Computed values

Crystal  Symmetry  System  Theory  Remark  Result
alpha-quartz silica  -  S substituting for O adjacent to F substituting for O, charge state -1  r2SCAN  -  atoms-in-molecules (AIM) charge of one silicon atom 3.2 Å from the defect's center 3.23 e; atoms-in-molecules (AIM) charge of one oxygen atom 3.2 Å from the defect's center -1.62 e; atoms-in-molecules (AIM) charge of one silicon atom 3.6 Å from the defect's center 3.09 e; atoms-in-molecules (AIM) charge of one oxygen atom 3.7 Å from the defect's center -1.61 e; atoms-in-molecules (AIM) charge of one oxygen atom 3.8 Å from the defect's center -1.61 e; atoms-in-molecules (AIM) charge of one silicon atom 4.0 Å from the defect's center 3.23 e
Si(100)-(2×1), with one H on each dimer atom  -  surface Si atom (bonded to H and 3 Si, and to B of the adsorbate; 0.1 Å below the adsorbate-free surface's top heavy atom) beside intact adsorbed BH3, coverage 0.85 per nm²  r2SCAN on r2SCAN+rVV10 geometries  -  Bader effective charge of silicon in the ground state 0.59 e; Bader atomic charge q(Si) in the core-hole final state, hole charge counted -0.69 e
pristine α-Al₂O₃(0001)  -  Si atom (bonded to 3 C and Cl) of intact adsorbed SiMe3Cl, coverage 0.73 × 10¹⁴ cm⁻²  r2SCAN on r2SCAN+rVV10 geometries  at best metastable, as a reacted form is lower  Bader effective charge of silicon in the ground state 2.79 e; Bader atomic charge q(Si) in the core-hole final state, hole charge counted 1.83 e; Bader electrons gained by the adsorbate upon core-hole creation (overestimates the charge transfer) 0.09
4H-SiC(0001), with one H on each top Si atom  -  surface Si atom (bonded to 3 C, and to Si of the adsorbate; 0.1 Å above the adsorbate-free surface's top heavy atom) beside the adsorbed product of the step Si-H* + SiMe3(NMe2) → Si-SiMe3* + HNMe2, coverage 1.02 per nm²  r2SCAN on r2SCAN+rVV10 geometries  the product may have lower forms  Bader effective charge of silicon in the ground state 1.91 e; Bader atomic charge q(Si) in the core-hole final state, hole charge counted 0.84 e
beta-silicon nitride  P6₃/m  S substituting for N, charge state +1, at the N site with 3 Si neighbors at 1.73 Å  r2SCAN  -  average Bader charge of 3 Si atoms 2.1 Å from the defect center 3.03 e; average Bader charge of 5 N atoms 2.9 Å from the defect center -2.31 e; average Bader charge of 6 N atoms 3.0 Å from the defect center -2.31 e; atoms-in-molecules (AIM) charge of one silicon atom 3.4 Å from the defect's center 3.08 e
wurtzite GaN  P63mc  Si on Ga's site next to interstitial N, charge 0, atom: Si with 4 N at 1.66 to 1.79 Å, part of the defect  r2SCAN  -  ground-state partial charge on silicon from Bader analysis 3.04 e
RuSi (ruthenium monosilicide)  Pm3̄m  -  r2SCAN  -  Bader charge of Si (on the site beside 8 Ru and 6 Si) 0.84 e; Bader charge of Ru (on the site beside 8 Si and 6 Ru) -0.84 e
NiAl(110) (clean surface)  -  Si atom (bonded to 3 H, and to 2 Ni of the surface; one of 2 alike) of intact adsorbed Si2H6, coverage 1.08 × 10¹⁴ cm⁻²  r2SCAN on r2SCAN+rVV10 geometries  partly dissociated, with a bond stretched by over 18%  Bader effective charge of silicon in the ground state 1.70 e; Bader atomic charge q(Si) in the core-hole final state, hole charge counted 0.59 e; Bader electrons gained by the adsorbate upon core-hole creation (overestimates the charge transfer) 1.19
HfN (hafnium nitride)  Fm3̄m  Si diffusing by the vacancy mechanism, substitutional on the N site, paired with V_N  r2SCAN  -  Bader charge on Si at the saddle point -1.28 e; magnetic moment of Si at the transition state 0.0 Bohr magnetons; transition-state relaxation volume 16.7 Å^3; shortest Si–Hf separation in the transition-state geometry 2.21 Å
ZrN (zirconium nitride)  Fm3̄m  Si diffusing by the vacancy mechanism, substitutional on the Zr site, paired with V_Zr  r2SCAN  -  Bader charge of Si in the lowest-energy configuration 2.97 e; μ(Si) in the lowest-energy state 0.0 Bohr magnetons; relaxation volume in the lowest-energy state -6.2 Å^3; closest Si-N contact in the lowest-energy structure 1.82 Å
pristine CoSi₂(111) terminated by a complete Si–Co–Si triple layer  -  surface Si atom (bonded to 4 Co and 3 Si, and to Mo of the adsorbate; 1.5 Å below the adsorbate-free surface's top heavy atom) beside intact adsorbed MoO2Cl2, coverage 0.91 × 10¹⁴ cm⁻²  r2SCAN on r2SCAN+rVV10 geometries  partly dissociated, with a bond stretched by over 18%  Bader effective charge of silicon in the ground state 0.42 e; Bader atomic charge q(Si) in the core-hole final state, hole charge counted -0.54 e
pristine W(110)  -  Si atom (in ClSi; bonded to Cl, and to 4 W of the surface) of reacted SiCl4 (split into ClSi (on W) and 3 × Cl (on W)), coverage 0.88 × 10¹⁴ cm⁻²  r2SCAN on r2SCAN+rVV10 geometries  other products may be lower  Bader effective charge of silicon in the ground state 0.49 e; Bader atomic charge q(Si) in the core-hole final state, hole charge counted -0.18 e; Bader electrons gained by the adsorbate upon core-hole creation (overestimates the charge transfer) 1.45
bare AlN(10-10)  -  Si atom (in ClH2Si; bonded to 2 H and Cl, and to N of the surface) of reacted SiH2Cl2 (split into ClH2Si (on Al and N) and Cl (on Al)), coverage 1.08 per nm²  r2SCAN on r2SCAN+rVV10 geometries  other products may be lower  Bader effective charge of silicon in the ground state 2.72 e; Bader atomic charge q(Si) in the core-hole final state, hole charge counted 2.07 e; Bader electrons gained by the adsorbate upon core-hole creation (overestimates the charge transfer) 0.43
RuAl(110) (clean surface)  -  Si atom (in ISi; bonded to I, and to 2 Ru of the surface) of reacted SiI4 (split into ISi (on Ru) and 3 × I (on Ru)), coverage 1.00 × 10¹⁴ cm⁻²  r2SCAN on r2SCAN+rVV10 geometries  other products may be lower  Bader effective charge of silicon in the ground state 0.93 e; Bader atomic charge q(Si) in the core-hole final state, hole charge counted -0.19 e; Bader electrons gained by the adsorbate upon core-hole creation (overestimates the charge transfer) 1.74
BP (boron phosphide)  F4̄3m  substitutional Si solute on the P site at a coherent (111) twin boundary, twinned by rotation, not reflection, net charge -1  r2SCAN (VASP)  -  Bader charge on Si at the site closest to the fault plane 2.0 e; minimum Si–B separation for the site nearest the fault plane 2.008 Å; off-center displacement of Si at the site closest to the fault plane 0.00 Å; QTAIM charge of Si at a site remote from the fault 2.0 e; minimum Si–B distance far from the fault plane 2.007 Å; Si off-site displacement (far from the fault plane) 0.00 Å
bare cubic TaN(100), distorted  -  Si atom (bonded to N of the surface) of reacted SiH4 (split into SiH2 (on N and Ta) and 2 × H (on Ta)), coverage 0.65 per nm²  r2SCAN on r2SCAN+rVV10 geometries  the thin slab distorts; the surface is metastable, as it has a lower form; other products may be lower  Bader effective charge of silicon in the ground state 1.48 e; Bader atomic charge q(Si) in the core-hole final state, hole charge counted 1.10 e; Bader electrons gained by the adsorbate upon core-hole creation (overestimates the charge transfer) 1.38
Ti₂CN  I4₁/amd  Si substituting for N, chemically ordered alloy  r2SCAN  -  Bader charge on Si -1.05 e; Si site moment, m(Si) 0.0 Bohr magnetons; Ω_rel 12.6 Å^3; nearest Si–Ti separation 2.31 Å
bare NiSi (010) substrate (Pnma axes, b < a, c)  -  surface Si atom (bonded to 4 Ni and Si, and to O of the adsorbate; level with the adsorbate-free surface's top heavy atom) beside intact adsorbed H2O2, coverage 0.89 × 10¹⁴ cm⁻²  r2SCAN on r2SCAN+rVV10 geometries  the thin slab distorts; the surface is metastable, as it has a lower form; at best metastable, as a reacted form is lower  Bader effective charge of silicon in the ground state 0.73 e; Bader atomic charge q(Si) in the core-hole final state, hole charge counted 0.01 e
TiN(100) (clean surface)  -  Si atom (bonded to O and 3 C) of intact adsorbed SiMe3(OMe), coverage 0.86 × 10¹⁴ cm⁻²  r2SCAN on r2SCAN+rVV10 geometries  -  Bader effective charge of silicon in the ground state 2.89 e
HfO₂(1̄11) (monoclinic, hydroxylated, 2.3 terminal OH nm⁻² + 2.3 bridging OH nm⁻²)  -  Si atom (bonded to 3 O and C, and to O of the surface) of intact adsorbed (3-aminopropyl)triethoxysilane, coverage 0.76 × 10¹⁴ cm⁻²  r2SCAN on r2SCAN+rVV10 geometries  partly dissociated, with a bond stretched by over 18%; a bond of the surface opens  Bader effective charge of silicon in the ground state 3.12 e; Bader atomic charge q(Si) in the core-hole final state, hole charge counted 2.96 e; Bader electrons gained by the adsorbate upon core-hole creation (overestimates the charge transfer) 0.28
NbN (niobium nitride)  P6̄m2  Si interstitial  r2SCAN  -  Bader charge on Si 1.49 e; Si site moment, m(Si) 0.0 Bohr magnetons; Ω_rel 14.9 Å^3; nearest Si–N separation 1.77 Å
gaseous (diethylamino)trimethylsilane (SiMe3(NEt2))  -  Si atom (bonded to N and 3 C), gas phase, single molecule  r2SCAN on r2SCAN+rVV10 geometries  -  Bader effective charge of silicon in the ground state 2.88 e; Bader atomic charge q(Si) in the core-hole final state, hole charge counted 2.22 e
pristine Cu(111)  -  Si atom (in C3H7Cl2Si; bonded to C and 2 Cl, and to 2 Cu of the surface) of reacted Si(nPr)Cl3 (split into C3H7Cl2Si (on Cu) and Cl (on Cu)), coverage 1.14 × 10¹⁴ cm⁻²  r2SCAN on r2SCAN+rVV10 geometries  other products may be lower  Bader effective charge of silicon in the ground state 1.97 e; Bader atomic charge q(Si) in the core-hole final state, hole charge counted 1.17 e; Bader electrons gained by the adsorbate upon core-hole creation (overestimates the charge transfer) 0.96
Mo  Im-3m  Si on Mo's site  r2SCAN  -  Bader charge on Si -0.55 e; Si site moment, m(Si) 0.0 Bohr magnetons; Ω_rel -3.7 Å^3; nearest Si–Mo separation 2.73 Å
an extra Si atom in amorphous Ta75Si25  -  relaxed from the largest voids, mean over sites  r2SCAN  a learned potential made the glass  Bader partial charge of silicon at rest, not at the saddle point -0.99 e; volume assigned to silicon at rest by Bader partitioning of the charge density 15.4 Å^3; m_Si at the local minimum 0.0 Bohr magnetons; nearest-neighbour distance from Si at its equilibrium position 2.36 Å